Simulation summary

Within AM05, zincblende InP is found to have a polycrystalline shear modulus in the Voigt-Reuss-Hill approximation of 32.63 GPa, a Young's modulus E in the Hill approximation of 83.68 GPa, a c11 of 92.42 GPa, a c12 of 49.84 GPa, a c44 of 43.45 GPa and a Hill-averaged Poisson ratio of 0.282. As measured, it has a shear modulus of 33 GPa, a Young's modulus of 89 GPa, a C11 of 102.2 GPa (zinc blende, 300 K), a C12 of 57.6 GPa (cubic ZnS structure), a C44 of 46 GPa (single crystal, 298 K) and a Poisson's ratio of 0.36.
MgCd3S2Te2 (#160) was studied in DFT-PBEsol, where its polycrystalline shear modulus in the Voigt-Reuss-Hill approximation equals 14.34 GPa, its Young's modulus E in the Hill approximation equals 39.09 GPa, its c11 equals 70.27 GPa, its c12 equals 37.18 GPa, its c13 equals 33.67 GPa and its c33 equals 78.20 GPa.